DFT results

r2SCAN predicts that the Cu_Ni substitutional defect at the (111) twin boundary of MnP-type NiSi (0.88 solute atoms per nm²) has a closest Cu-Si approach of 2.37 Å, a closest Cu-Ni approach of 2.58 Å and a dilation normal to the GB plane relative to the clean GB of 0.01 Å.